Simulation summary

r2SCAN+rVV10 gives the cesium erbium iodide Cs3Er2I9 [P6_3/mmc] a mean on site force constant (Cs) of 11 N/m, a mean on site force constant (Er) of 128 N/m and a mean on site force constant (I) of 49 N/m.
r2SCAN+rVV10 gives Co(CH4N2S)2(SCN)2 [P-1] a mean on site force constant (Co) of 114 N/m, a mean on site force constant (C) of 772 N/m, a mean on site force constant (N) of 789 N/m, a mean on site force constant (H) of 262 N/m and a mean on site force constant (S) of 218 N/m.